* Mg4ZnO5 (C2/m, #12): derived from HSE06, and from the study of self-trapping (r2SCAN, with the carrier's self-interaction removed), with any spin-orbit correction calculated separation of the self-trapped hole level from the CBM (any SOC correction included in the gap) 3.78 eV
* AgCuIn2S4 (I-4): DD-r2SCANH with spin-orbit coupling E_g^dir − E_g (DD-r2SCANH) 0.00 eV
* Ca24Ru5VO36 (P-3, #147): r2SCAN enthalpy of formation -2.75 eV/atom
* Au2AlBO4 (I-4, #82), (213) facet: r2SCAN (remark: perhaps lowered by a distortion) E_surf 0.24 J/m^2
* Li2ZnW2O8 (P-1, #2), neutral vacant oxygen site (Va_O): r2SCAN+U with the RPA's correction formation energy of a neutral O vacancy including the random phase approximation correction 5.47 eV
* Bi2CuO4 (P4/ncc): PBEsol shear modulus 28 GPa, tensile modulus 74 GPa
* Ca2Cu17 (R-3m, #166): r2SCAN net magnetic moment μ 0.00 μB per atom
* CdIn2S4 (Fd-3m, #227), neutral vacant sulfur site (Va_S), S-rich: r2SCAN+rVV10 ΔE_f 2.87 eV
* Sc2Te (Pnma), (301) surface: r2SCAN+rVV10 E_surf 1.11 J/m^2
* Pb2AsTe4 (C2/m, #12): r2SCAN+rVV10 atomic volume 32.5 Å³ per atom
* Sc3Mg3In2 (R3m, #160): r2SCAN+rVV10 net magnetic moment μ 0.11 μB per atom
* Sb3TeSe6 (P2_1/m, #11), (10-2) facet: r2SCAN+rVV10 work function 4.42 eV
* Sc3PdCu8 (P3m1, #156): r2SCAN enthalpy of formation -0.30 eV/atom
* LaAgF4 (P3, #143): r2SCAN enthalpy of formation -3.38 eV/atom
* Sr21Co14O43 (C2/m, #12): r2SCAN density 5.33 g cm⁻³
* CuCd2InS4 (I-42m, #121): r2SCAN ion-clamped dielectric constant (r²SCAN) 7.13